GGA-PBEsol run on Cr6CdGe in Pm-3, +1.6% biaxial strain in the (001) plane finished: theoretical density = 8.134 g/cm3, average nearest-neighbor distance = 2.221 angstrom, shortest Cr nearest-neighbour distance = 2.069 angstrom, d_max from Cr to its first coordination shell = 2.143 angstrom, lattice strain Δd/d0 of the (001) planes = -1.025 %